Compound & Symmetry & Case & Theory & Shortest B–Se separation, defect charge +1 [Å] & B displacement from the ideal lattice site, charge state +1 [Å] \\
\hline
MgZn7Se8 & F-43m & B dopant on a Zn site, ordered alloy, 24g site, 4 Se neighbours at a mean 2.46 Å & HSE06 & 2.11 & 0.01 \\